First-principles data

When the reaction H2O → OH* + H* (dissociative adsorption) on unpassivated Cu(111) surface (0.88 nm² cell) is calculated with r2SCAN+rVV10, the Bader charge of the reacting O atom at the transition state is -1.13 e and the Bader charge of the reacting H atom at the transition state is 0.10 e. We ran rev-vdW-DF2 on an ordered monolayer of the phosphonic acid C11H25O4P (R-PO(OH)2 → RPO3H* + H*, R = 11-hydroxyundecyl, H* on a surface anion) on bare AlN(10-10) (4.32 molecules per nm², 2 per cell) (remark: this kind of calculation missed its lab check; protons moved, so the layer isn't quite the equation's product; the molecules pull a cation off the surface, and may etch it) and found that its monolayer thickness (from the uncoated surface's top atom to the molecules', not counting H) is 14.3 Å. When an O atom (bonded to 2 In and 1 Ga; to 3 In and 1 Ga without the defect; 2.73 Å from the defect) at an O vacancy (charge 0; the missing O was bonded to 1 In and 2 Ga; nearest metals In at 1.3 Å, Ga at 1.8 Å, Ga at 2.4 Å, In at 3.3 Å and Zn at 3.5 Å) in amorphous indium gallium zinc oxide with an atomic ratio of In:Ga:Zn = 2:3:1 is calculated with LAK on r2SCAN geometries (remark: such values missed their lab check; a learned potential made the glass), the quadrupole coupling C_Q of ¹⁷O is 4.27 MHz. When the transition state for the gas-phase ligand-exchange reaction WH(CH3)5 + AlH3 → WH2(CH3)4 + AlH2(CH3) (singlet path) is calculated with ωB97X-D3(BJ), the W-C distance (breaking bond) is 2.27 Å, the W-C Mayer bond order (breaking bond) is 0.84, the Al-H distance (breaking bond) is 1.71 Å, the Al-H Mayer bond order (breaking bond) is 0.39, the W-H distance (forming bond) is 1.81 Å and the W-H Mayer bond order (forming bond) is 0.53. We ran rev-vdW-DF2 on the reaction CH3C(C)NCCHN* → CH3C(C)NC* + HCN* on Al/Co-terminated CoAl(110) precovered with 14.3 Al per nm² (0.91 nm² cell) (remark: this method missed its lab check on clean surfaces' barriers; the barrier may be too high, as the path starts above the reactants' lowest state; the surface itself rearranges; the barrier may be too low, as DFT didn't follow the whole path) and found that its reverse activation barrier from the separately adsorbed products is 1.13 eV and its energy of the transition state less that on the clean surface, both relative to the gas is 0.72 eV. When a surface Al atom (bonded to 5 O, and to F of the adsorbate; 0.9 Å below the adsorbate-free surface's top heavy atom) beside reacted WF6 (split into F5W (on Al and O) and F (on Al)) on bare a-Al2O3 (coverage 0.90 per nm²) is calculated with PBEsol ΔSCF on r2SCAN+rVV10 geometries (remark: its lab check passed, but had no case like this; one small patch, and a learned potential made the glass; other products may be lower), the core-level Al 2p3/2 binding-energy shift (relative to the substrate's own line) is 0.77 eV. We ran HSE06 ΔSCF on r2SCAN+rVV10 geometries on a surface Cl atom (bonded to Si and Ge; 0.8 Å below the adsorbate-free surface's top heavy atom) beside intact adsorbed O2 on Cl-terminated Si0.5Ge0.5(100)-(2×1) (one Cl per dimer atom) (coverage 0.82 per nm²) (remark: one random arrangement of the alloy; at best metastable, as a reacted form is lower; a bond of the surface opens) and found that its core-level Cl 2p3/2 binding energy (from the vacuum level of the adsorbate-free surface, calibrated to one measured line) is 205.68 eV. We ran DFT-r2SCAN on an In atom (bonded to 6 O; to 5 O without the defect; 3.36 Å from the defect) at interstitial H (charge +1; as a hydroxyl; nearest metals Zn at 2.4 Å, In at 2.6 Å, In at 2.8 Å, In at 2.8 Å and In at 3.4 Å) in amorphous InZnO_x (In/Zn = 2/1) (remark: such values missed their lab check, which had only other elements; a learned potential made the glass; includes a lasting rearrangement of the glass; the sign means little, as η is near 1) and found that its quadrupole coupling C_Q of ¹¹⁵In is 214 MHz and its field-gradient asymmetry η is 0.90. We ran LAK on r2SCAN geometries on an O atom (bonded to 1 In and 2 Ga; 2.62 Å from the defect) at interstitial H (charge -1; as H on metal; nearest metals Ga at 1.6 Å, Zn at 1.8 Å, Ga at 3.1 Å, In at 3.2 Å and Ga at 3.3 Å) in amorphous indium gallium zinc oxide with an atomic ratio of In:Ga:Zn = 1:3:2 (remark: such values missed their lab check; a learned potential made the glass; usually not the lowest form at this charge) and found that its quadrupole coupling C_Q of ¹⁷O is 4.63 MHz. When the reaction Al-O + CH3OH → Al-OCH3 + H-O of one molecule with one Al-O bond in LaAlO3 glass (at one 1.75 Å bond picked as typical, with the attacked Al bonded to 4 O, and the leaving O to 2 Al and 2 La at angles of 85°, 121° and 126° to the bond) is calculated with transition-state theory on r2SCAN+rVV10 (remark: not checked against measurements; a learned potential made the glass; other bonds change too; includes the molecule's move from another atom, where it may react more easily; the attacked bond doesn't fully break; a higher saddle may lie on the way; no tunnelling or back reaction), the log10 of the prefactor in s⁻¹ (including the zero-point term, 25 °C) is 13.3, the log10 of the prefactor in s⁻¹ (including the zero-point term, 400 °C) is 13.3 and the log10 of the prefactor in s⁻¹ (including the zero-point term, 900 °C) is 13.3. When a Si atom (in SiH3; bonded to 3 H, and to Si of the surface) of reacted SiH2 (turned into SiH3 (with H from the slab, on Si)) on (111) face of silicon whose topmost atoms each carry a single hydrogen atom (coverage 0.87 per nm²) is calculated with r2SCAN ΔSCF on r2SCAN+rVV10 geometries (remark: not checked against measurements; other products may be lower), the core-level Si 2p3/2 binding-energy shift (relative to Si bonded to 2 H in gaseous SiH2) is -3.46 eV, the initial-state part of the Si 2p3/2 shift (relative to Si bonded to 2 H in gaseous SiH2) is -0.60 eV and the final-state (screening) part of the Si 2p3/2 shift (relative to Si bonded to 2 H in gaseous SiH2) is -2.86 eV. When the reaction Si-O + HCl → Si-Cl + H-O of one molecule with one Si-O bond in Al2SiO5 glass (at one 1.6 Å bond picked for a low transition state, with the attacked Si bonded to 4 O, and the leaving O to 1 Si and 1 Al at an angle of 115° to the bond, in the product) is calculated with r2SCAN+rVV10 (remark: a learned potential made the glass; other bonds change too; the molecule falls apart with no barrier; the attacked bond doesn't fully break), the Bader charge of the attacked Si is 3.22 e, the Bader charge of the leaving O is -1.51 e, the Bader charge of the molecule's Cl is -0.79 e and the Bader charge of the transferred H is 0.68 e. When the aqueous cleavage of the Si-H bond of Si-H at a corner of a ten-atom cage cut from silicon and capped with H, as on a (111) face (a cluster model of silicon) by NH2O⁻ (3 further explicit waters, etchant at 1 mol/L, associative path) is calculated with ωB97M-V/SMD//B3LYP-D4 (remark: this method missed its lab check), the Gibbs energy barrier at 25 °C (largest rise from the reactants or any minimum reached first) is 102.2 kJ/mol, the log10 of the Eyring rate per bond in s⁻¹ (25 °C, 1 mol/L of etchant) is -5.1 and the log10 of the second-order Eyring rate constant per bond in L mol⁻¹ s⁻¹ (25 °C, dilute limit) is -5.1. We ran rev-vdW-DF2 on an ordered monolayer of the thiol C11H24OS (R-SH → RS* + ½ H2, R = 11-hydroxyundecyl) on clean Rh(111) single-crystal surface (4.02 molecules per nm², 1 per cell) (remark: this kind of calculation missed its lab check) and found that its monolayer thickness (from the uncoated surface's top atom to the molecules', not counting H) is 12.2 Å. When the transition state of the gas-phase addition Mo((CH3)3CN)2(N(CH3)2)2 + SiH4 → MoH(SiH3NC(CH3)3)((CH3)3CN)(N(CH3)2)2 (singlet path) is calculated with ωB97X-D3(BJ), the magnitude of the imaginary frequency is 167 cm-1, the Mo-Si distance (additional bond between the two reactants) is 2.84 Å, the Mo-Si Mayer bond order (additional bond between the two reactants) is 0.20 and the total Hirshfeld charge on the first reactant's atoms is 0.24 e. When the dissociation step *CHCHCHCHCH → *CHCHCH + *C2H2 on the (110) facet of CoSi2 terminated by both Co and Si is calculated with r2SCAN+rVV10//rev-vdW-DF2 (remark: not checked against measurements), the reaction energy (each species adsorbed separately) is -1.28 eV. We ran HSE06 at r2SCAN's lattice on the Sn–C complex (Sn_C–C_i) in diamond (C) (charge +1, Cs symmetry, local vibrational mode: the 2nd highest of 4 found about its light atoms) (remark: the defect has a further local mode, which wasn't calculated) and found that its harmonic wavenumber is 1711 cm-1. When a Ga atom (bonded to 5 O; 3.58 Å from the defect) at interstitial H (charge +1; as a hydroxyl; nearest metals Ga at 2.5 Å, Ga at 2.6 Å, Ga at 2.6 Å, Ga at 2.7 Å and Ga at 3.3 Å) in amorphous GaZnO_x (Ga/Zn = 5/1) is calculated with DFT-r2SCAN (remark: such values missed their lab check; a learned potential made the glass; includes a lasting rearrangement of the glass), the quadrupole coupling C_Q of ⁷¹Ga is 14.7 MHz and the field-gradient asymmetry η is 0.48. We ran HSE06 on r2SCAN geometries on the recoil ejection of OH from the surface of α-cristobalite SiO2(101) with 4.9 F per nm², then modified (added HF: 0.6 per nm²) (kick along the outward normal to the group OH as a whole, which has 1 O-Si bond to the surface and whose O lies 0.61 Å below the highest atom, 1.63 nm² cell at 0 K) (remark: not checked against measurements) and found that its frozen-atom removal energy (to take neutral OH far away with every atom frozen) is 5.93 eV. When a surface O atom (bonded to 2 Hf, and to Ti of the adsorbate; level with the adsorbate-free surface's top heavy atom; one of 2 alike) beside the adsorbed product of the step TiCl3* → TiCl2* + Cl* (earlier: TiCl4 dissociates at its bond to Cl) on bare m-HfO2(-111) surface (coverage 0.76 per nm²) is calculated with r2SCAN+rVV10 (remark: the product may have lower forms), the shortest bond length O-Hf is 2.20 Å, the longest bond length O-Hf is 2.34 Å and the bond length O-Ti (to the adsorbate) is 1.80 Å. When an O atom (bonded to 3 In and 1 Zn; 3.37 Å from the defect) at interstitial H (charge -1; as a hydroxyl; nearest metals In at 2.6 Å, In at 2.7 Å, In at 3.2 Å, In at 3.2 Å and In at 3.4 Å) in amorphous InZnO_x (In/Zn = 1/1) is calculated with LAK on r2SCAN geometries (remark: such values missed their lab check; a learned potential made the glass; it may ionize in a larger cell; metals trap two of the electrons, and in HSE06 such forms are almost never as stable as charge +1), the quadrupole coupling C_Q of ¹⁷O is -2.45 MHz. When an ordered monolayer of the alcohol C12H26O (R-OH → RO* + ½ H2, R = dodecyl) on clean Co(0001) single-crystal surface (5.44 molecules per nm², 2 per cell) is calculated with rev-vdW-DF2 (remark: this kind of calculation missed its lab check), the monolayer thickness (from the uncoated surface's top atom to the molecules', not counting H) is 15.6 Å. When the N–Si complex (N_P–Si_Ga) in zinc-blende GaP [F-43m] (in its lowest form at each charge) is calculated with DFT-r2SCAN (remark: the pair may not be bound; not checked against measurements), the lowest principal value of the elastic dipole (positive if it expands the crystal) (charge +1, Fermi level at the valence band top) is -14.7 eV, the middle principal value of the elastic dipole (positive if it expands the crystal) (charge +1, Fermi level at the valence band top) is -12.9 eV and the highest principal value of the elastic dipole (positive if it expands the crystal) (charge +1, Fermi level at the valence band top) is -12.9 eV. When the aqueous cleavage of the Si-N bond of Si(NHSiH3)(OH)2-NHSiH3 (a cluster model of silicon nitride) by HF2⁻ with NH4⁺ (3 further explicit waters, etchant at 1 mol/L, its parts already together, a second alternative to the lowest path found, associative path) is calculated with ωB97M-V/C-PCM//B3LYP-D4 (remark: this method missed its lab check; ωB97M-V's Si-N barriers are far below those from measured etch rates), the Gibbs energy barrier at 25 °C (largest rise from the reactants or any minimum reached first) is 60.6 kJ/mol.